Relaxed structures from a DFT study of interstitial H near the interface of Si3N4 on Si(111)

They can include metastable forms and reference structures, such as a clean host or a free molecule. Learned potentials proposed many of the starting structures, and made any amorphous part.

A periodic cell (H26N83Si172, charge +1), relaxed in r2SCAN:
281
Lattice="11.5491 0 0 0 13.3358 0 -0.9832 0.6514 26.3475" pbc="T T T"
Si 1.614 3.383 0.496
Si 7.432 6.499 0.458
Si 11.143 6.677 0.472
Si 3.618 6.917 0.576
Si 11.227 0.304 0.738
Si 5.278 3.594 0.71
Si 1.793 10.176 0.67
Si 5.689 10.203 0.722
Si 3.495 0.181 0.782
Si 9.322 10.234 0.931
Si 9.347 3.379 1.006
Si 7.495 0.178 1.154
Si 1.643 5.684 1.18
Si 11.318 8.996 1.261
Si 7.477 8.849 1.391
Si 5.446 5.756 1.532
Si 3.689 9.092 1.464
Si 1.576 12.39 1.5
Si 3.486 2.379 1.577
Si 7.261 2.472 1.61
Si 9.324 5.66 1.597
Si 5.469 12.402 1.552
Si 11.327 2.405 1.723
Si 9.436 12.415 1.81
Si 1.663 5.694 3.662
Si 11.32 9.016 3.719
Si 7.446 8.983 3.794
Si 3.633 9.053 3.821
Si 3.552 2.391 3.92
Si 7.382 2.42 3.947
Si 5.508 5.749 3.892
Si 9.348 5.717 3.933
Si 1.627 12.396 3.87
Si 5.482 12.41 3.892
Si 11.301 2.382 4.031
Si 9.423 12.391 4.09
Si 1.686 7.907 4.535
Si 3.555 4.625 4.626
Si 9.394 7.953 4.623
Si 7.417 11.249 4.605
Si 3.568 11.272 4.613
Si 1.665 1.258 4.749
Si 5.479 1.288 4.712
Si 7.413 4.628 4.713
Si 11.31 4.631 4.651
Si 5.521 7.956 4.678
Si 11.328 11.21 4.69
Si 9.325 1.306 4.753
Si 1.683 7.914 6.929
Si 3.565 4.612 7.009
Si 11.281 4.615 7.017
Si 9.37 7.946 6.986
Si 5.507 7.959 7.03
Si -0.24 11.272 7.028
Si 3.584 11.277 6.956
Si 7.404 11.279 6.979
Si 1.669 1.274 7.094
Si 5.501 1.29 7.06
Si 9.329 1.287 7.102
Si 7.431 4.624 7.055
Si 1.682 10.146 7.72
Si 9.345 10.179 7.716
Si 1.638 3.515 7.845
Si 5.506 3.523 7.832
Si -0.246 6.831 7.758
Si 3.591 6.816 7.799
Si 7.426 6.848 7.793
Si 5.489 10.188 7.802
Si -0.272 13.515 7.845
Si 3.599 13.47 7.801
Si 9.345 3.504 7.864
Si 7.396 13.491 7.868
Si 1.681 10.181 10.042
Si 9.343 10.181 10.038
Si -0.242 6.824 10.105
Si 7.403 6.839 10.14
Si 3.616 13.461 10.134
Si 1.621 3.525 10.222
Si 5.514 3.539 10.208
Si 9.331 3.496 10.243
Si 3.608 6.794 10.167
Si 5.485 10.187 10.165
Si -0.262 13.549 10.216
Si 7.379 13.478 10.265
Si -0.259 9.081 10.72
Si 3.583 2.359 10.821
Si 3.547 9.029 10.843
Si 7.437 9.072 10.844
Si 9.342 5.753 10.873
Si 1.682 12.391 10.886
Si 9.363 12.372 10.885
Si 1.668 5.758 11.011
Si -0.301 2.439 11.116
Si 7.39 2.375 11.091
Si 5.53 5.738 11.102
Si 5.456 12.358 11.118
Si -0.266 9.064 13.008
Si 3.56 2.363 13.116
Si 9.349 5.826 13.191
Si 3.468 9.054 13.155
Si 7.4 9.082 13.162
Si 9.386 12.277 13.206
Si 1.672 12.442 13.225
Si 1.765 5.806 13.399
Si 7.114 2.53 13.512
Si 5.547 5.767 13.549
Si -0.271 2.613 13.552
Si 5.399 12.309 13.557
Si 9.37 8.062 13.894
Si -0.176 11.22 13.916
Si 1.653 1.351 14.043
Si 5.426 8.114 14.007
Si 3.617 4.478 14.102
Si 1.535 8.054 14.095
Si 7.44 11.238 14.054
H 8.358 1.69 14.229
Si -0.265 5.065 14.223
Si 3.388 11.119 14.2
Si 9.826 0.912 14.338
Si 5.221 1.189 14.349
Si 7.598 4.762 14.361
H 7.637 11.026 15.519
N 9.691 8.229 15.609
N 5.402 8.698 15.633
N 3.514 3.865 15.699
N 0.175 11.185 15.65
N 1.937 1.442 15.75
H 7.069 2.151 15.765
N -0.548 5.869 15.835
N 1.054 8.408 15.819
N 3.018 10.442 15.835
N 9.957 13.538 15.906
N 8.087 4.809 16.041
H 9.365 9.109 16.001
N 4.758 1.214 16.082
H 6.16 8.345 16.216
Si 3.322 2.233 16.333
Si -0.417 7.613 16.338
H 1.546 0.739 16.386
Si 1.357 10.077 16.352
H -0.301 3.172 16.674
Si 9.718 4.997 16.653
Si 4.323 9.562 16.65
Si -0.523 12.337 16.724
N 7.151 2.24 16.774
N 10.266 3.368 16.837
Si 8.81 13.32 17.214
Si 7.097 3.925 17.264
Si 4.018 4.388 17.287
N 7.079 12.993 17.256
Si 5.958 1.134 17.374
N 5.626 4.609 17.495
H 3.241 7.618 17.524
H 8.207 7.841 17.552
H 3.539 12.408 17.598
H 1.989 5.424 17.686
N 5.245 10.559 17.689
N 9.703 11.872 17.694
N 3.675 8.494 17.808
N 0.696 13.03 17.767
N 3.252 2.865 17.906
N 2.933 5.523 18.045
N 1.01 10.384 18.046
Si 6.639 11.488 18.044
N 10.854 8.139 18.066
H 0.355 0.54 18.22
N 9.588 5.785 18.177
Si 9.646 2.7 18.283
N 9.399 1.024 18.434
Si 9.29 7.412 18.427
N 7.872 10.34 18.545
N 3.251 12.138 18.533
N 8.164 3.586 18.638
Si 1.592 11.911 18.747
H 10.086 5.342 18.942
N 5.146 1.418 19.012
H 0.167 3.498 19.149
Si 0.104 9.318 19.067
Si 4.487 11.141 19.2
Si 9.262 11.186 19.169
Si 4.454 8.36 19.318
N -0.595 2.892 19.422
N 6.147 8.098 19.378
H 7.348 1.043 19.542
Si 3.767 2.538 19.464
N 5.918 12.061 19.485
Si 7.359 9.238 19.697
Si 3.082 5.559 19.758
H 1.674 1.633 19.934
Si 8.708 0.649 19.952
N 8.493 7.757 20.015
N 10.363 10.132 20.03
Si 7.792 4.163 20.176
N 3.725 7.102 20.162
Si 5.601 13.573 20.177
N 4.069 4.14 20.277
N 6.607 5.399 20.286
N 4.153 9.798 20.281
N 8.617 12.312 20.329
N 1.204 8.982 20.375
N 2.453 1.955 20.502
N 1.532 6.092 20.542
Si 6.839 6.996 20.482
N 1.526 11.946 20.471
Si 2.22 7.666 20.848
H 9.096 7.858 20.84
N 9.287 4.51 20.935
Si 10.386 3.149 21.002
N 9.182 1.805 21.154
N 6.779 3.223 21.236
Si 5.511 4.397 21.23
N 7.219 9.922 21.232
N 4.39 12.934 21.271
Si 1.383 10.467 21.4
N 6.584 0.643 21.574
Si 2.791 12.489 21.643
Si 7.761 11.535 21.734
N 0.341 3.898 21.786
Si 10.23 10.086 21.81
Si 0.669 5.559 21.911
Si 7.622 1.95 21.979
Si 3.79 9.627 22.055
Si 2.083 1.939 22.217
N 6.539 7.341 22.152
N 2.749 8.236 22.392
N 2.765 10.914 22.362
Si 9.431 5.026 22.527
N -0.835 6.196 22.526
N 0.167 10.42 22.54
Si 6.623 8.96 22.566
N 9.14 11.157 22.622
Si 5.506 13.125 22.581
N 9.62 8.685 22.776
N 2.438 13.657 22.782
N 5.189 4.978 22.872
N 6.55 11.881 23.022
H 2.611 5.464 23.113
N 5.099 9.534 23.085
N 0.607 1.904 23.194
N 3.341 2.68 23.251
N 8.058 5.493 23.325
N 1.692 5.868 23.294
N 9.958 3.606 23.411
Si 6.46 6.1 23.397
Si 0.107 3.51 23.493
N 7.823 1.895 23.674
Si 10.495 7.461 23.663
Si 1.987 7.527 23.789
Si 8.922 9.912 23.815
Si 3.311 1.064 24.04
Si 4.396 3.843 24.007
N 4.976 13.9 24.018
N 0.438 8.192 24.149
N 7.305 9.522 24.102
Si 5.961 10.645 24.088
Si 0.214 9.931 24.199
Si 6.367 1.523 24.567
Si 9.132 2.661 24.594
Si 0.594 1.695 24.904
N 5.612 2.982 24.876
N 10.194 10.162 24.926
Si 8.358 5.691 25.008
H 3.925 7.945 24.977
H 2.063 11.165 24.991
N 9.686 6.862 25.136
N 0.641 3.475 25.167
H 6.295 3.66 25.215
N 6.734 6.439 25.159
N 2.976 7.646 25.183
H 4.963 12.253 25.228
H 3.34 5.539 25.327
N 1.156 10.821 25.283
H 10.156 11.098 25.312
N 2.172 0.983 25.392
N 10.357 1.457 25.358
N 3.869 4.678 25.396
N 5.066 11.248 25.387
N 8.544 4.026 25.604
H 7.679 13.322 25.609
H 8.149 11.282 25.843
N 7.08 0.76 25.87

A periodic cell (H26N83Si172, charge -1), relaxed in r2SCAN:
281
Lattice="11.5491 0 0 0 13.3358 0 -0.9832 0.6514 26.3475" pbc="T T T"
Si 1.614 3.38 0.496
Si 7.431 6.499 0.454
Si 11.142 6.675 0.474
Si 3.618 6.917 0.573
Si 11.229 0.302 0.742
Si 5.277 3.592 0.712
Si 1.791 10.174 0.676
Si 5.69 10.2 0.723
Si 3.498 0.18 0.783
Si 9.321 10.231 0.935
Si 9.345 3.377 1.008
Si 7.496 0.178 1.155
Si 1.642 5.685 1.176
Si 11.316 8.993 1.277
Si 7.474 8.845 1.396
Si 5.445 5.757 1.532
Si 3.688 9.091 1.469
Si 1.578 12.391 1.506
Si 3.484 2.378 1.582
Si 7.259 2.471 1.616
Si 9.321 5.66 1.598
Si 5.47 12.4 1.555
Si 11.325 2.405 1.727
Si 9.436 12.414 1.816
Si 1.655 5.701 3.654
Si 11.314 9.021 3.729
Si 7.439 8.983 3.798
Si 3.629 9.057 3.826
Si 3.547 2.395 3.924
Si 9.342 5.718 3.935
Si 5.501 5.752 3.892
Si 1.624 12.401 3.877
Si 5.48 12.413 3.896
Si 7.376 2.424 3.954
Si 11.296 2.386 4.035
Si 9.418 12.395 4.095
Si 1.68 7.91 4.539
Si 3.541 4.634 4.622
Si 9.388 7.955 4.631
Si 7.414 11.249 4.612
Si 3.565 11.276 4.621
Si 5.474 1.291 4.722
Si 7.406 4.633 4.719
Si 11.309 4.637 4.654
Si 5.515 7.958 4.685
Si 11.324 11.216 4.699
Si 1.66 1.263 4.758
Si 9.32 1.31 4.762
Si 1.676 7.92 6.934
Si 3.55 4.622 6.995
Si 11.272 4.619 7.017
Si 5.501 7.963 7.038
Si 9.364 7.952 6.996
Si -0.246 11.283 7.036
Si 3.581 11.286 6.966
Si 7.4 11.29 6.983
Si 1.664 1.282 7.103
Si 5.494 1.304 7.068
Si 9.319 1.295 7.112
Si 7.415 4.626 7.058
Si 1.676 10.155 7.727
Si 9.339 10.188 7.725
Si 5.476 3.544 7.832
Si -0.251 6.834 7.767
Si 3.581 6.82 7.802
Si 7.421 6.85 7.8
Si 5.487 10.194 7.809
Si 3.595 13.48 7.813
Si 1.63 3.525 7.853
Si 9.335 3.516 7.868
Si -0.28 13.525 7.858
Si 7.385 13.498 7.88
Si -0.247 6.819 10.117
Si 7.398 6.841 10.146
Si 1.677 10.188 10.051
Si 9.341 10.196 10.051
Si 3.615 13.475 10.147
Si 1.625 3.523 10.234
Si 5.541 3.533 10.207
Si 9.323 3.48 10.243
Si 3.617 6.792 10.171
Si 5.486 10.199 10.174
Si -0.264 13.559 10.231
Si 7.393 13.502 10.274
Si -0.264 9.08 10.723
Si 3.599 2.375 10.83
Si 3.546 9.032 10.837
Si 7.439 9.077 10.842
Si 9.337 5.744 10.875
Si 1.682 12.401 10.899
Si 9.365 12.382 10.91
Si 1.674 5.758 11.018
Si -0.301 2.448 11.13
Si 7.388 2.386 11.112
Si 5.533 5.727 11.111
Si 5.466 12.373 11.121
Si -0.274 9.071 13.012
Si 3.549 2.344 13.124
Si 3.449 9.077 13.148
Si 9.345 5.829 13.195
Si 7.396 9.101 13.159
Si 9.396 12.336 13.232
Si 1.65 12.469 13.238
Si 6.645 2.841 13.315
Si 1.775 5.788 13.411
Si -0.34 2.591 13.558
Si 5.563 5.786 13.552
Si 5.4 12.313 13.562
Si 9.365 8.06 13.882
Si -0.185 11.227 13.911
Si 1.609 1.383 14.013
Si 5.41 8.132 13.977
Si 7.455 11.258 14.031
Si 3.658 4.462 14.083
Si 1.533 8.043 14.076
Si -0.268 5.039 14.197
Si 3.375 11.136 14.186
Si 5.207 1.19 14.343
Si 9.697 0.982 14.414
Si 7.584 4.775 14.354
H 8.378 1.63 14.586
H 7.633 11.029 15.5
N 9.695 8.225 15.604
N 5.399 8.701 15.619
N 1.922 1.477 15.73
H 7.115 2.16 15.747
N 3.563 3.859 15.694
N 0.184 11.158 15.652
N -0.545 5.86 15.827
N 1.064 8.391 15.816
N 3.025 10.442 15.834
N 10.006 13.506 15.934
N 8.088 4.813 16.048
H 9.399 9.122 15.981
N 4.742 1.171 16.098
H 6.151 8.324 16.191
Si 3.331 2.225 16.314
Si -0.412 7.598 16.317
Si 1.367 10.061 16.34
H 1.546 0.759 16.352
H -0.311 3.141 16.633
Si 9.719 4.992 16.637
Si 4.334 9.567 16.635
Si -0.499 12.321 16.717
N 7.124 2.255 16.763
N 10.271 3.365 16.84
Si 8.845 13.298 17.213
Si 7.098 3.927 17.257
Si 4.039 4.38 17.28
N 7.105 12.99 17.264
Si 5.964 1.129 17.353
N 5.637 4.621 17.541
H 3.251 7.624 17.51
H 8.203 7.827 17.549
H 3.556 12.425 17.616
H 1.999 5.409 17.675
N 5.261 10.553 17.69
N 9.737 11.855 17.717
N 3.689 8.495 17.801
N 0.723 13.009 17.765
N 3.259 2.859 17.898
N 2.94 5.513 18.04
N 1.032 10.364 18.048
Si 6.655 11.488 18.039
N 10.86 8.132 18.063
H 0.398 0.533 18.198
N 9.597 5.776 18.173
Si 9.649 2.693 18.274
N 9.405 1.018 18.44
Si 9.297 7.402 18.413
N 3.267 12.13 18.544
N 8.172 3.578 18.638
N 7.883 10.337 18.551
Si 1.608 11.893 18.742
H 10.161 5.36 18.907
N 5.155 1.413 19.017
H 0.172 3.491 19.138
Si 0.113 9.307 19.059
Si 4.505 11.131 19.194
Si 9.277 11.177 19.175
Si 4.462 8.353 19.309
N -0.587 2.884 19.418
N 6.154 8.093 19.38
Si 3.778 2.528 19.45
N 5.933 12.053 19.49
H 7.354 1.036 19.553
Si 3.092 5.549 19.747
Si 7.369 9.231 19.693
H 1.667 1.664 19.926
Si 8.717 0.642 19.95
N 8.5 7.751 20.01
N 10.372 10.119 20.038
Si 7.801 4.157 20.169
N 3.732 7.094 20.154
Si 5.611 13.568 20.174
N 4.074 4.132 20.28
N 6.618 5.394 20.295
N 4.164 9.789 20.28
N 8.629 12.305 20.337
N 1.208 8.97 20.379
N 2.459 1.945 20.499
N 1.541 6.082 20.542
Si 6.85 6.991 20.479
N 1.535 11.932 20.471
Si 2.228 7.657 20.842
H 9.107 7.851 20.831
N 9.293 4.501 20.939
Si 10.392 3.143 20.991
N 9.192 1.798 21.159
N 6.788 3.218 21.236
Si 5.518 4.389 21.225
N 7.228 9.914 21.233
N 4.399 12.927 21.273
Si 1.389 10.457 21.398
N 6.59 0.638 21.58
Si 2.799 12.479 21.638
Si 7.769 11.528 21.732
N 0.344 3.891 21.787
Si 10.238 10.076 21.81
Si 0.677 5.551 21.91
Si 7.631 1.945 21.977
Si 3.799 9.619 22.048
Si 2.09 1.927 22.211
N 6.546 7.336 22.151
N 2.761 8.226 22.388
N 2.772 10.904 22.363
Si 9.438 5.017 22.529
N -0.827 6.187 22.529
N 0.174 10.413 22.542
Si 6.629 8.954 22.564
N 9.146 11.147 22.624
Si 5.513 13.118 22.581
N 9.627 8.676 22.777
N 2.445 13.647 22.781
N 5.194 4.97 22.87
N 6.557 11.873 23.023
H 2.622 5.464 23.103
N 5.106 9.527 23.084
N 0.613 1.895 23.194
N 3.346 2.671 23.249
N 8.064 5.487 23.326
N 1.702 5.862 23.291
N 9.964 3.604 23.421
Si 6.465 6.092 23.392
Si 0.111 3.5 23.492
N 7.83 1.89 23.674
Si 10.501 7.453 23.663
Si 1.995 7.523 23.784
Si 8.928 9.903 23.814
Si 3.315 1.055 24.038
Si 4.4 3.837 24.003
N 4.981 13.892 24.019
N 0.446 8.184 24.147
N 7.31 9.514 24.101
Si 5.966 10.637 24.087
Si 0.218 9.924 24.2
Si 6.373 1.518 24.565
Si 9.135 2.658 24.598
Si 0.6 1.69 24.905
N 5.617 2.976 24.871
N 10.197 10.148 24.925
Si 8.359 5.688 25.009
H 3.932 7.942 24.977
H 2.062 11.159 24.996
N 9.688 6.86 25.135
N 0.648 3.469 25.165
H 6.296 3.653 25.217
N 6.734 6.435 25.153
N 2.981 7.648 25.179
H 4.964 12.245 25.225
H 3.336 5.527 25.323
N 1.154 10.817 25.286
H 10.158 11.077 25.327
N 2.176 0.976 25.391
N 10.36 1.454 25.359
N 3.872 4.671 25.393
N 5.069 11.241 25.384
N 8.542 4.023 25.605
H 7.685 13.322 25.613
H 8.153 11.275 25.844
N 7.083 0.759 25.87

A periodic cell (H26N83Si172, charge -1), relaxed in r2SCAN:
281
Lattice="11.5491 0 0 0 13.3358 0 -0.9832 0.6514 26.3475" pbc="T T T"
Si 1.605 3.385 0.529
Si 7.422 6.5 0.461
Si 11.142 6.688 0.493
Si 3.612 6.932 0.59
Si 11.209 0.305 0.749
Si 5.276 3.606 0.718
Si 1.775 10.184 0.689
Si 5.677 10.197 0.732
Si 3.488 0.185 0.789
Si 9.357 3.368 0.972
Si 9.311 10.235 0.95
Si 7.479 0.179 1.163
Si 1.641 5.69 1.196
Si 11.31 8.997 1.302
Si 7.468 8.846 1.402
Si 5.439 5.765 1.542
Si 3.676 9.103 1.482
Si 1.568 12.399 1.514
Si 3.488 2.383 1.584
Si 7.266 2.479 1.602
Si 9.318 5.65 1.584
Si 5.459 12.399 1.564
Si 11.322 2.405 1.732
Si 9.424 12.42 1.82
Si 1.667 5.692 3.677
Si 11.316 9.016 3.744
Si 7.44 8.98 3.806
Si 3.629 9.059 3.84
Si 3.555 2.396 3.928
Si 7.386 2.427 3.944
Si 9.35 5.707 3.929
Si 5.509 5.754 3.904
Si 1.624 12.402 3.885
Si 5.478 12.41 3.905
Si 11.298 2.385 4.041
Si 9.417 12.393 4.101
Si 1.688 7.902 4.545
Si 3.567 4.627 4.637
Si 9.394 7.944 4.621
Si 7.417 11.244 4.606
Si 3.568 11.274 4.624
Si 1.67 1.262 4.75
Si 5.487 1.291 4.708
Si 7.417 4.627 4.715
Si 11.317 4.631 4.656
Si 5.521 7.957 4.689
Si 11.329 11.213 4.696
Si 9.326 1.307 4.754
Si 1.697 7.906 6.939
Si -0.251 4.613 7.024
Si 3.594 4.604 7.022
Si 9.379 7.936 6.989
Si 5.519 7.956 7.043
Si -0.231 11.273 7.034
Si 3.592 11.277 6.966
Si 7.415 11.277 6.983
Si 1.681 1.277 7.096
Si 5.517 1.296 7.059
Si 9.338 1.286 7.102
Si 7.446 4.62 7.06
Si 1.694 10.138 7.713
Si 9.357 10.17 7.708
Si 1.663 3.515 7.846
Si -0.23 6.828 7.761
Si 3.61 6.807 7.804
Si 7.443 6.84 7.797
Si 5.503 10.186 7.801
Si -0.259 13.515 7.834
Si 3.618 13.475 7.793
Si 5.536 3.517 7.854
Si 9.366 3.5 7.859
Si 7.408 13.488 7.859
Si 1.695 10.173 10.036
Si 9.357 10.171 10.031
Si -0.221 6.819 10.111
Si 7.431 6.825 10.149
Si 3.642 13.464 10.127
Si 1.659 3.525 10.224
Si 5.576 3.516 10.24
Si 9.358 3.477 10.237
Si 3.645 6.779 10.176
Si 5.504 10.187 10.165
Si -0.244 13.552 10.206
Si 7.404 13.48 10.253
Si -0.243 9.077 10.714
Si 3.623 2.359 10.816
Si 3.569 9.021 10.827
Si 7.456 9.061 10.832
Si 1.706 12.389 10.85
Si 9.375 5.73 10.868
Si 9.384 12.363 10.856
Si 1.7 5.757 11.005
Si 7.454 2.349 11.132
Si -0.261 2.44 11.104
Si 5.572 5.718 11.117
Si 5.485 12.358 11.108
Si -0.272 9.1 13.005
Si 3.61 2.365 13.112
Si 3.49 9.046 13.142
Si 9.391 5.797 13.188
Si 7.408 9.072 13.152
Si 9.386 12.331 13.174
Si 1.687 12.448 13.181
Si 1.8 5.821 13.398
Si -0.278 2.567 13.538
Si 7.484 2.316 13.598
Si 5.631 5.728 13.574
Si 5.412 12.319 13.553
Si 9.378 8.036 13.861
Si -0.189 11.282 13.883
Si 1.677 1.349 14.002
Si 5.444 8.089 14.002
Si 7.464 11.24 14.015
Si 3.663 4.489 14.087
Si 1.534 8.081 14.069
Si 9.531 1.064 14.221
Si -0.218 5.038 14.21
Si 3.392 11.126 14.164
Si 5.329 1.229 14.302
Si 7.689 4.636 14.343
H 7.663 11.039 15.495
N 9.669 8.177 15.596
N 5.38 8.718 15.625
N 0.131 11.316 15.639
N 1.958 1.417 15.726
N 3.525 3.881 15.697
H 7.139 2.027 15.756
N 1.02 8.473 15.799
N 2.984 10.482 15.823
N -0.492 5.862 15.856
N 9.746 13.649 15.874
H 9.32 9.051 15.974
N 4.801 1.298 16.058
N 8.21 4.684 16.053
H 6.154 8.419 16.215
Si 3.316 2.245 16.296
Si -0.414 7.618 16.312
Si 1.301 10.155 16.32
H 1.531 0.752 16.368
Si 4.284 9.585 16.62
H -0.176 3.128 16.706
Si 9.821 4.965 16.693
Si 10.901 12.49 16.67
N 7.342 2.024 16.77
Si 8.491 0.568 17.046
N 10.441 3.378 17.014
H 9.209 11.059 16.995
Si 7.263 3.812 17.265
Si 4.09 4.321 17.276
N 6.999 13.002 17.276
Si 5.87 1.102 17.387
N 5.725 4.308 17.468
H 3.249 7.63 17.497
H 8.193 7.813 17.544
H 2.16 5.518 17.595
N 9.73 11.667 17.621
H 3.47 12.381 17.553
N 5.205 10.581 17.675
N 3.658 8.511 17.795
N 0.559 13.069 17.806
N 3.238 2.847 17.891
N 3.073 5.519 18.037
N 0.995 10.401 18.034
Si 6.605 11.496 18.048
N 10.84 8.15 18.05
N 9.6 5.773 18.205
H 0.295 0.59 18.284
N 9.427 0.988 18.43
Si 9.815 2.671 18.423
Si 9.292 7.403 18.411
N 7.84 10.339 18.534
N 3.193 12.169 18.508
N 8.269 3.504 18.666
Si 1.524 11.934 18.727
N 5.121 1.41 19.013
H 10.109 5.369 18.986
Si 0.091 9.33 19.044
Si 4.434 11.157 19.175
Si 9.242 11.166 19.175
Si 4.438 8.375 19.301
H 0.272 3.349 19.408
N 6.13 8.085 19.365
H 7.34 1.037 19.521
Si 3.743 2.544 19.454
N 5.88 12.051 19.49
N -0.512 2.749 19.634
Si 7.34 9.225 19.682
Si 3.11 5.567 19.753
Si 8.688 0.626 19.936
H 1.703 1.549 19.948
N 8.483 7.759 19.999
N 10.344 10.125 20.037
Si 7.835 4.133 20.177
N 3.721 7.12 20.161
Si 5.554 13.558 20.177
N 4.086 4.139 20.265
N 6.644 5.377 20.259
N 4.128 9.811 20.262
N 8.599 12.296 20.312
N 1.186 8.985 20.36
N 2.445 1.973 20.498
N 1.546 6.084 20.54
Si 6.838 6.982 20.467
N 1.491 11.956 20.459
Si 2.209 7.674 20.84
H 9.082 7.871 20.826
N 9.325 4.48 20.939
N 9.144 1.742 21.178
Si 10.376 3.069 21.192
N 6.792 3.206 21.22
Si 5.533 4.385 21.216
N 7.196 9.911 21.214
N 4.351 12.925 21.263
Si 1.359 10.471 21.389
N 6.544 0.626 21.558
Si 2.748 12.504 21.636
Si 7.736 11.517 21.727
Si 10.218 10.073 21.812
N 0.437 3.892 21.853
Si 0.717 5.556 21.941
Si 7.591 1.912 21.977
Si 3.771 9.645 22.036
N 6.533 7.327 22.135
Si 2.045 1.984 22.216
N 2.74 10.928 22.347
N 2.735 8.261 22.378
Si 9.441 5.04 22.515
N 0.151 10.426 22.537
N -0.805 6.176 22.551
Si 6.6 8.948 22.551
N 9.115 11.14 22.61
Si 5.47 13.111 22.574
N 9.615 8.669 22.768
N 2.408 13.684 22.76
N 5.205 4.965 22.856
N 6.524 11.872 23.008
H 2.659 5.514 23.133
N 5.081 9.533 23.063
N 0.573 1.886 23.211
N 3.313 2.697 23.253
N 9.959 3.522 23.295
N 8.08 5.505 23.321
N 1.734 5.905 23.308
Si 6.471 6.09 23.396
Si 0.127 3.507 23.53
N 7.797 1.866 23.668
Si 10.504 7.461 23.674
Si 1.999 7.563 23.797
Si 8.905 9.895 23.809
Si 3.277 1.072 24.031
Si 4.388 3.847 24.004
N 4.943 13.898 24
N 0.441 8.208 24.142
N 7.284 9.508 24.081
Si 5.942 10.633 24.084
Si 0.2 9.944 24.204
Si 6.341 1.503 24.57
Si 9.124 2.627 24.563
Si 0.562 1.673 24.921
N 5.597 2.97 24.858
N 10.173 10.147 24.911
Si 8.369 5.699 25.018
H 3.931 7.989 25.002
H 2.037 11.183 25.008
N 6.736 6.433 25.147
N 9.694 6.872 25.139
N 0.608 3.47 25.188
H 6.27 3.641 25.226
N 2.979 7.69 25.19
H 4.952 12.239 25.233
N 10.33 1.439 25.346
H 3.345 5.55 25.325
N 1.127 10.842 25.29
N 2.151 0.981 25.389
N 3.879 4.692 25.39
H 10.12 11.054 25.358
N 5.045 11.233 25.379
N 8.586 4.015 25.556
H 7.658 13.306 25.618
N 7.041 0.733 25.867
H 8.137 11.263 25.851
